DFT results

formula  system  method  remark  log10 of the equilibrium fractional coverage by the intact molecule at 250 °C, ignoring reactions
a-SiO2 (4.1 OH/nm²)  tricarbonyl(trimethylenemethane)ruthenium adsorbed on a full inhibitor layer of methanesulfonic acid (bound by MeSO3H + OH* → CH3SO3* + H2O; 3.4 per nm²), less one molecule per cell,, 1.45 nm² surface unit cell, gas-phase pressure of 10 Pa  transition-state theory on optB88-vdW//r2SCAN+rVV10  not checked against measurements; one patch of a glass that a learned potential made; the slab has a lower form; with estimated vibrations  -4.3